First-principles data

At the HSE12 level, VFeP in P6₃/mmc, No. 194 shows a lowest optical phonon at the zone centre (negative if imaginary) of -117.7 cm⁻¹. According to PBEsol, PtGeSi in P4/nmm has a lowest optical phonon at the zone centre (negative if imaginary) of 84.15 cm⁻¹, a resistivity from phonons at 300 K (in the basal plane) of 21.01 μΩ cm, a resistivity from phonons at 300 K (along c) of 19.65 μΩ cm, an electron-phonon coupling constant λ of 0.586 and an electrons' mean free path at 300 K of 6.950 nm. At the PET-OMat-S (machine-learned potential) level, Ta₃CN₂ in Amm2, No. 38 shows a lowest optical phonon at the zone centre (negative if imaginary) of 145.3 cm⁻¹. According to r2SCAN+D3(BJ), LiYBr₄ in C2/m, No. 12 has a lowest optical phonon at the zone centre (negative if imaginary) of 55.23 cm⁻¹. According to HSE06, anti-NiAs-type NbN has a lowest optical phonon at the zone centre (negative if imaginary) of 185.1 cm⁻¹. At the LDA level, SrCa₂SSe₂ in Immm, No. 71 (biaxially strained by -3.6% in the (001) plane, cell otherwise fixed) shows a lowest optical phonon at the zone centre (negative if imaginary) of 111.5 cm⁻¹. At the r²SCAN level, Al₄PAs₃ in P4̄m2, No. 115 (biaxially strained by +2% in the (001) plane) shows a lowest optical phonon at the zone centre (negative if imaginary) of 92.44 cm⁻¹, a mean lattice thermal conductivity at 300 K of 56.05 W/(m K), a lattice thermal conductivity across the c axis at 300 K of 62.51 W/(m K), a lattice thermal conductivity along the c axis at 300 K of 43.13 W/(m K) and a mean lattice thermal conductivity at 300 K with a single isotope of each element of 56.05 W/(m K). At the SevenNet-0 (machine-learned potential) level, In₂Al₅P₃Bi₄ in R3m, No. 160 shows a lowest optical phonon at the zone centre (negative if imaginary) of 17.42 cm⁻¹. According to r²SCAN, CuAl2-type FeGe₂ ([001] axis strained uniaxially by -2.4%) has a lowest optical phonon at the zone centre (negative if imaginary) of 139.6 cm⁻¹. At the r²SCAN level, In₃Ga₂AsSb₄ in Imm2, No. 44 shows a lowest optical phonon at the zone centre (negative if imaginary) of 35.84 cm⁻¹, a mean lattice thermal conductivity at 300 K of 11.41 W/(m K) and a mean lattice thermal conductivity at 300 K with a single isotope of each element of 11.49 W/(m K). At the r²SCAN level, Pb₂Zn₂STe₂Se in Pm, No. 6 shows a lowest optical phonon at the zone centre (negative if imaginary) of 28.71 cm⁻¹. According to r²SCAN, CuHg2AlS4 in I-42m has a lowest optical phonon at the zone centre (negative if imaginary) of 41.68 cm⁻¹. At the r²SCAN level, Nb10SnPb in C2/m (-2.25% uniaxial strain along [100], other dimensions held) shows a lowest optical phonon at the zone centre (negative if imaginary) of 61.97 cm⁻¹. At the HSE06 level, A15 Nb₃Rh ([110] axis strained uniaxially by +1%) shows a lowest optical phonon at the zone centre (negative if imaginary) of 109.6 cm⁻¹. According to HSE06, HfZrMoZn in P4mm has a lowest optical phonon at the zone centre (negative if imaginary) of 81.98 cm⁻¹. At the r2SCAN+D3(BJ) level, Cd3Ga3Te2SeI3 in P31m shows a lowest optical phonon at the zone centre (negative if imaginary) of 33.65 cm⁻¹. According to PBEsol, BaSrAsI in R3m, No. 160 (biaxially strained by +0.8% in the (112̄0) plane) has a lowest optical phonon at the zone centre (negative if imaginary) of 53.28 cm⁻¹. According to PBEsol+U, anti-ReO3 Cu₃N has a lowest optical phonon at the zone centre (negative if imaginary) of 99.24 cm⁻¹. According to PET-OMAD-S (machine-learned potential), Li₂Te in P6₃/mmc, No. 194 has a lowest optical phonon at the zone centre (negative if imaginary) of 61.21 cm⁻¹. According to rVV10, SrPbCl₂I₂ in P1̄, No. 2 has a lowest optical phonon at the zone centre (negative if imaginary) of 26.23 cm⁻¹. At the PBEsol level, cubic double perovskite Sr₂AlTaO₆ (at a pressure of 4 GPa) shows a lowest optical phonon at the zone centre (negative if imaginary) of -48.52 cm⁻¹. At the PBEsol level, TiTaNbIr in F4̄3m, No. 216 (biaxially strained by -1.5% in the (001) plane) shows a lowest optical phonon at the zone centre (negative if imaginary) of 159.7 cm⁻¹. At the r2SCAN+D3(BJ) level, BiSbAlS₄I in Cm, No. 8 shows a lowest optical phonon at the zone centre (negative if imaginary) of 44.99 cm⁻¹. According to PBEsol, TiRh₂Zn in P4/mmm, No. 123 has a lowest optical phonon at the zone centre (negative if imaginary) of 142.1 cm⁻¹, a resistivity from phonons at 300 K (in the basal plane) of 13.81 μΩ cm, a resistivity from phonons at 300 K (along c) of 94.62 μΩ cm, an electron-phonon coupling constant λ of 0.093 and an electrons' mean free path at 300 K of 23.85 nm.